ordered Sn0.2Si0.8C in I-4m2, V_Sn[0], simulation box of 50 atoms
functional: GGA-PBE
mean outward relaxation of the nearest neighbours around the defect: -0.095 Å
maximum host-atom displacement Δr_max: 0.243 Å

In2Al3As4Sb in R3m, neutral As vacancy (site 3 of 4), 30-atom cell
functional: GGA-PBEsol
mean outward relaxation of the nearest neighbours around the defect: -0.332 Å
maximum host-atom displacement Δr_max: 0.422 Å

SnSr2S4 in Ama2, V_Sr[0] (7-fold site), simulation box of 28 atoms
functional: r²SCAN
mean outward relaxation of the nearest neighbours around the defect: 0.022 Å
maximum host-atom displacement Δr_max: 1.560 Å

4H-SnS2, V_S[0] (site 2 of 2), simulation box of 24 atoms
functional: PBE+D3(BJ)
mean outward relaxation of the nearest neighbours around the defect: 0.003 Å
maximum host-atom displacement Δr_max: 0.719 Å

Hg3Cd3Se2Te4 in P1, V_Te[0] (next to 3 Cd and 1 Hg), simulation box of 24 atoms
functional: GGA-PBEsol
mean outward relaxation of the nearest neighbours around the defect: -0.125 Å
maximum host-atom displacement Δr_max: 1.694 Å

ordered Si0.25Ge0.75 in P-4m2, V_Si[0], simulation box of 32 atoms
functional: r²SCAN
mean outward relaxation of the nearest neighbours around the defect: -0.149 Å
maximum host-atom displacement Δr_max: 0.164 Å

trigonal Te in P3121, V_Te[0], simulation box of 27 atoms
functional: GGA-PBE
mean outward relaxation of the nearest neighbours around the defect: -0.063 Å
maximum host-atom displacement Δr_max: 0.194 Å

ordered In0.5Ga0.5N in P-4m2, V_N[0], -0.5% biaxial strain in the (001) plane of the ordered structure, 32-atom supercell
functional: GGA-PBEsol
mean outward relaxation of the nearest neighbours around the defect: -0.006 Å
maximum host-atom displacement Δr_max: 0.211 Å

ordered Ta0.5Nb0.5N in Pmm2, Nb_Ta[0] (site 2 of 2), simulation box of 24 atoms
functional: GGA-PBEsol
mean outward relaxation of the nearest neighbours around the defect: 0.009 Å
maximum host-atom displacement Δr_max: 0.010 Å

ordered CoGe0.5Si0.5 in P21, Co_Si[0] (next to 7 Co, 5 Ge and 1 Si), simulation box of 32 atoms
functional: GGA-PBEsol
mean outward relaxation of the nearest neighbours around the defect: 0.002 Å
maximum host-atom displacement Δr_max: 0.192 Å

GeSi11 in P3m1, Si_Ge[0], simulation box of 48 atoms
functional: GGA-PBEsol
mean outward relaxation of the nearest neighbours around the defect: -0.034 Å
maximum host-atom displacement Δr_max: 0.042 Å

SnTaS4 in P-3m1, Sn_S[0] (next to 3 Ta), simulation box of 24 atoms
functional: r2SCAN+D3(BJ)
mean outward relaxation of the nearest neighbours around the defect: 0.270 Å
maximum host-atom displacement Δr_max: 0.355 Å